DFT results

We ran PBEsol on CaAuSb (calcium gold antimonide) (P6_3mc) and found that its density of states within about 0.2 eV of the Fermi level is 0.061 states/eV per atom, its shear modulus (Hill average) is 33.15 GPa, its Young's modulus (Hill average) is 85.01 GPa, its elastic constant C11 is 131.5 GPa, its elastic constant C12 is 71.44 GPa and its elastic constant C13 is 39.77 GPa. When the (110) face of Ir-Pd-Ga compound Ir2PdGa3 (P4/mmm) (8.2 Å thin film) is calculated with r2SCAN (remark: doubtful), the density of states within about 0.2 eV of the Fermi level is 0.498 states/eV per atom. We ran rMS-RPBEl on VTiSi4 (vanadium titanium silicide) (F222) and found that its density of states within about 0.2 eV of the Fermi level is 0.321 states/eV per atom. When the (100) face of Ca-Ta-Ir compound CaTaIr (P4/nmm) (11.1 Å thin film) is calculated with BEEF-vdW, the density of states within about 0.2 eV of the Fermi level is 0.937 states/eV per atom. We ran PBEsol on the Th-Ir-Al compound ThIrAl (P-62m) and found that its density of states within about 0.2 eV of the Fermi level is 0.586 states/eV per atom. We ran r2SCAN on the Ta-Co-Al compound TaCo2Al5 (I4/mmm) and found that its density of states within about 0.2 eV of the Fermi level is 0.158 states/eV per atom. When the (100) face of Ti-Ir-Ga compound TiIr2Ga (I4/mmm) (8.1 Å thin film) is calculated with WC (remark: doubtful), the density of states within about 0.2 eV of the Fermi level is 0.656 states/eV per atom. When the (101) face of Ba-Ag-In compound Ba4AgIn (P4/mmm) (7.9 Å thin film) is calculated with SOGGA, the density of states within about 0.2 eV of the Fermi level is 1.108 states/eV per atom. When Sc3NiGa3Ge2 (scandium nickel gallium germanide) (P-62m) is calculated with HSEsol, the density of states within about 0.2 eV of the Fermi level is 0.399 states/eV per atom. We ran SOGGA on a (10-10) slab of RhPdAs (rhodium palladium arsenide) (approximately 11 Å thick, indexed in the ordered unit cell, with Ni on the outermost Pd sites) and found that its density of states within about 0.2 eV of the Fermi level is 0.442 states/eV per atom. We ran LDA on the (11-20) face of Nb-Au-Al compound NbAuAl (P-6m2) (10.9 Å thin film) and found that its density of states within about 0.2 eV of the Fermi level is 0.708 states/eV per atom. When the Zn-Al compound ZnAl3 (P4/mmm) is calculated with PBEsol, the density of states within about 0.2 eV of the Fermi level is 0.401 states/eV per atom. When a CCrNNb(11-20) slab (R3m) (4.6 Å thin film) is calculated with PBEsol, the density of states within about 0.2 eV of the Fermi level is 0.721 states/eV per atom, the spin polarisation near the Fermi level is 3.18 % and the largest spin moment on one atom is 0.352 μB. We ran PBEsol on PdAu2Sn2Sb2 (C2/m) and found that its density of states within about 0.2 eV of the Fermi level is 0.424 states/eV per atom, its shear modulus (Hill average) is 28.79 GPa, its Young's modulus (Hill average) is 78.06 GPa, its Poisson's ratio (Hill average) is 0.355, its longitudinal speed of sound in a polycrystal is 3.543 km/s and its transverse speed of sound in a polycrystal is 1.678 km/s. We ran PBEsol on a (111) slab of Hf2Co6B (hafnium cobalt boride) (approximately 9 Å thick, indexed in the ordered unit cell, with Fe on the outermost Co sites) and found that its density of states within about 0.2 eV of the Fermi level is 0.946 states/eV per atom, its spin polarisation near the Fermi level is -67.60 % and its largest spin moment on one atom is 1.913 μB. When the (10-10) face of Ca-Zn-Sn compound CaZnSn (P6_3mc) (12.0 Å thin film) is calculated with PBEsol, the density of states within about 0.2 eV of the Fermi level is 0.484 states/eV per atom.